Task: estimate the HSE06 result for polar orthorhombic ZrO2 (space group Pca2_1) with 3.12% of the cations replaced by Mg and 3.12% by W (at zero stress, single quasirandom Zr30MgWO64 supercell without domain walls, tensor axes: 1 long axis, 3 along P (P = 0 in fluorite)) (remark: not checked against measurements).
Answer: C11 300 GPa, C22 384 GPa, C33 381 GPa, C23 120 GPa, C13 79 GPa and C12 111 GPa

Task: estimate the PBEsol result for polar Pca2₁ HfO2 containing Sr on 3.12% of cation sites together with compensating O-site vacancies on 1.56% of O sites (film orientation (111), biaxial strain +2%, alloy model: one Hf31SrO63 SQS, domain state: single, tensor axes: 1 = long axis, 3 = P direction from the fluorite reference) (remark: not checked against measurements).
Answer: C11 295 GPa, C22 358 GPa, C33 359 GPa, C23 111 GPa, C13 84 GPa and C12 109 GPa

Task: estimate the LDA result for polar orthorhombic (Pca21) HfO2 (monodomain (011) film at a biaxial strain of -2%, Voigt axes set with 1 on the long axis and 3 on the polarization vector counted from the fluorite structure) (remark: not checked against measurements).
Answer: C11 481 GPa, C22 452 GPa, C33 416 GPa, C23 157 GPa, C13 160 GPa and C12 205 GPa

Task: estimate the PBEsol result for polar orthorhombic (Pca21) Hf0.5Zr0.5O2 (film orientation (101), biaxial strain +1%, alloy model: one Hf16Zr16O64 SQS, domain state: single, tensor axes: 1 = long axis, 3 = P direction from the fluorite reference) (remark: not checked against measurements).
Answer: C11 356 GPa, C22 389 GPa, C33 374 GPa, C23 124 GPa, C13 106 GPa and C12 133 GPa

Q: What does r2SCAN+rVV10 give for polar Pca2₁ Hf0.5Zr0.5O2 containing Mg on 3.12% of cation sites together with compensating O-site vacancies on 1.56% of O sites (film orientation (111), biaxial strain +3%, alloy model: one Zr16Hf15MgO63 SQS, domain state: single, tensor axes: 1 = long axis, 3 = P direction from the fluorite reference) (remark: not checked against measurements)?
A: The C11 is 222 GPa, the C22 is 360 GPa, the C33 is 367 GPa, the C23 is 104 GPa, the C13 is 50 GPa and the C12 is 72 GPa.

Q: What does r²SCAN give for polar orthorhombic ZrO2 (space group Pca2_1) with 6.25% of the cations replaced by Gd and 6.25% by Nb (at zero stress, single quasirandom Zr28Gd2Nb2O64 supercell without domain walls, tensor axes: 1 long axis, 3 along P (P = 0 in fluorite)) (remark: not checked against measurements)?
A: The C11 is 326 GPa, the C22 is 373 GPa, the C33 is 365 GPa, the C23 is 122 GPa, the C13 is 95 GPa and the C12 is 124 GPa.

Q: What does r2SCAN+rVV10 give for GaN (wurtzite, P6_3mc) (stress-free, single domain)?
A: The C11 is 365 GPa, the C12 is 137 GPa, the C13 is 98 GPa, the C33 is 404 GPa and the C44 is 97 GPa.

Task: estimate the r2SCAN+rVV10 result for wurtzite-structure GaN with 16.7% of its cation sites occupied by Gd ((0001)-oriented film at -3% biaxial strain, single Ga40Gd8N48 special quasirandom structure, monodomain) (remark: not checked against measurements).
Answer: C11 313 GPa, C12 162 GPa, C13 125 GPa, C33 340 GPa and C44 61 GPa

Task: estimate the r2SCAN+rVV10 result for Ca and Zr co-doped wurtzite GaN (4.17% and 4.17% of cation sites, respectively) (zero stress, one Ga44Ca2Zr2N48 special quasirandom structure (SQS), single-domain) (remark: not checked against measurements).
Answer: C11 327 GPa, C12 136 GPa, C13 107 GPa, C33 340 GPa and C44 87 GPa

Task: estimate the r2SCAN+rVV10 result for anion-substituted WZ ZnO ([Se] = 8.33% of anions) (single-domain configuration, supercell of Zn48O44Se4, σij = 0 for all components) (remark: not checked against measurements).
Answer: C11 193 GPa, C12 118 GPa, C13 107 GPa, C33 217 GPa and C44 35 GPa

Q: What does r²SCAN give for polar orthorhombic ZrO2 (space group Pca2_1) with 3.12% of the cations replaced by Y and 3.12% by Nb (at zero stress, single quasirandom Zr30YNbO64 supercell without domain walls, tensor axes: 1 long axis, 3 along P (P = 0 in fluorite)) (remark: not checked against measurements)?
A: The C11 is 340 GPa, the C22 is 381 GPa, the C33 is 373 GPa, the C23 is 124 GPa, the C13 is 98 GPa and the C12 is 129 GPa.

Q: What does r2SCAN+rVV10 give for wurtzite-structure AlN with 8.33% of its cation sites occupied by Yb (zero stress, one Al44Yb4N48 special quasirandom structure (SQS), single-domain) (remark: not checked against measurements)?
A: The C11 is 365 GPa, the C12 is 142 GPa, the C13 is 117 GPa, the C33 is 329 GPa and the C44 is 112 GPa.

Q: What does r²SCAN give for Mg and Hf co-doped wurtzite GaN (25% and 25% of cation sites, respectively) (zero stress, one Ga24Mg12Hf12N48 special quasirandom structure (SQS), single-domain) (remark: not checked against measurements)?
A: The C11 is 259 GPa, the C12 is 125 GPa, the C13 is 112 GPa, the C33 is 180 GPa and the C44 is 77 GPa.

Task: estimate the r²SCAN result for Zn and Hf co-doped wurtzite Al0.75Sc0.25N (4.17% and 4.17% of cation sites, respectively) (zero stress, one Al32Sc12Hf2Zn2N48 special quasirandom structure (SQS), single-domain) (remark: not checked against measurements).
Answer: C11 314 GPa, C12 144 GPa, C13 129 GPa, C33 234 GPa and C44 99 GPa

Task: estimate the PBEsol result for ZrO2 (polar orthorhombic, Pca2_1) co-doped with La on 6.25% and Ga on 6.25% of cation sites, with charge-compensating vacancies on 3.12% of the O sublattice (at zero stress, single quasirandom Zr28La2Ga2O62 supercell without domain walls, tensor axes: 1 long axis, 3 along P (P = 0 in fluorite)) (remark: not checked against measurements; the polar phase is strongly distorted).
Answer: C11 268 GPa, C22 338 GPa, C33 349 GPa, C23 125 GPa, C13 96 GPa and C12 127 GPa

Task: estimate the PBEsol result for Li and Ta co-doped wurtzite GaN (8.33% and 8.33% of cation sites, respectively) (zero stress, one Ga40Li4Ta4N48 special quasirandom structure (SQS), single-domain) (remark: not checked against measurements).
Answer: C11 289 GPa, C12 121 GPa, C13 89 GPa, C33 272 GPa and C44 77 GPa

Q: What does r2SCAN+rVV10 give for wurtzite Al0.75Sc0.25N with Hf on 4.17% of the cation sites and C on 4.17% of the anion sites (zero stress, one Al34Sc12Hf2C2N46 special quasirandom structure (SQS), single-domain) (remark: not checked against measurements)?
A: The C11 is 323 GPa, the C12 is 154 GPa, the C13 is 130 GPa, the C33 is 226 GPa and the C44 is 107 GPa.

Q: What does LDA give for wurtzite GaN with Li on 4.17% of the cation sites and Si on 8.33% of the cation sites (stress-free, one quasi-random Ga42Si4Li2N48 cell, single domain) (remark: not checked against measurements)?
A: The C11 is 355 GPa, the C12 is 132 GPa, the C13 is 98 GPa, the C33 is 399 GPa and the C44 is 96 GPa.

Q: What does r2SCAN+rVV10 give for wurtzite GaN with Sc on 41.7% of the cation sites, with the dopants filling adjacent basal planes in turn (stress-free, Ga28Sc20N48 cell, single domain) (remark: not checked against measurements)?
A: The C11 is 279 GPa, the C12 is 124 GPa, the C13 is 119 GPa, the C33 is 265 GPa and the C44 is 60 GPa.

Q: What does HSE06 give for ZrO2 (polar orthorhombic, Pca2_1) co-doped with Ga on 6.25% and Sc on 6.25% of cation sites, with charge-compensating vacancies on 3.12% of the O sublattice (at zero stress, single quasirandom Zr28Ga2Sc2O62 supercell without domain walls, tensor axes: 1 long axis, 3 along P (P = 0 in fluorite)) (remark: not checked against measurements; the polar phase is strongly distorted)?
A: The C11 is 281 GPa, the C22 is 381 GPa, the C33 is 379 GPa, the C23 is 133 GPa, the C13 is 91 GPa and the C12 is 120 GPa.

Q: What does r2SCAN+rVV10 give for Pca2₁ ZrO2 with 6.25% Ti on the cation sites (film orientation (111), biaxial strain 0%, alloy model: one Zr30Ti2O64 SQS, domain state: single, tensor axes: 1 = long axis, 3 = P direction from the fluorite reference) (remark: not checked against measurements)?
A: The C11 is 318 GPa, the C22 is 368 GPa, the C33 is 361 GPa, the C23 is 110 GPa, the C13 is 80 GPa and the C12 is 113 GPa.

Task: estimate the r²SCAN result for ZrO2 (polar orthorhombic, Pca2_1) co-doped with La on 6.25% and Y on 6.25% of cation sites, with charge-compensating vacancies on 3.12% of the O sublattice (at zero stress, single quasirandom Zr28La2Y2O62 supercell without domain walls, tensor axes: 1 long axis, 3 along P (P = 0 in fluorite)) (remark: not checked against measurements; the polar phase is strongly distorted).
Answer: C11 313 GPa, C22 370 GPa, C33 371 GPa, C23 131 GPa, C13 104 GPa and C12 133 GPa

Q: What does LDA give for wurtzite AlN with 8.33% In on the cation sublattice, the In atoms filling neighboring basal planes in turn (single-domain configuration, supercell of Al44In4N48, σij = 0 for all components) (remark: not checked against measurements)?
A: The C11 is 373 GPa, the C12 is 139 GPa, the C13 is 111 GPa, the C33 is 364 GPa and the C44 is 105 GPa.

Task: estimate the LDA result for polar Pca2₁ Hf0.5Zr0.5O2 containing Lu on 6.25% of cation sites together with compensating O-site vacancies on 1.56% of O sites (film orientation (111), biaxial strain 0%, alloy model: one Hf15Zr15Lu2O63 SQS, domain state: single, tensor axes: 1 = long axis, 3 = P direction from the fluorite reference) (remark: not checked against measurements).
Answer: C11 398 GPa, C22 394 GPa, C33 387 GPa, C23 137 GPa, C13 133 GPa and C12 167 GPa